Computed values

When HoTaO4 (P2/c) is calculated with r2SCAN, of the electrons alone, at long wavelengths, the refractive index is 2.081 and the optical anisotropy Δn is 0.087.

When tetragonal Rb2KInF6 is calculated with r2SCAN, of the electrons alone, at long wavelengths, the refractive index is 1.426 and the optical anisotropy Δn is 0.008.

We ran r2SCAN, of the electrons alone, at long wavelengths on NaTbW2O8 (P1, triclinic) and found that its refractive index is 1.999 and its optical anisotropy Δn is 0.107.

We ran r2SCAN, of the electrons alone, at long wavelengths on GaBr2O4(ClO2) (P21/m, monoclinic) and found that its refractive index is 1.676 and its optical anisotropy Δn is 0.347.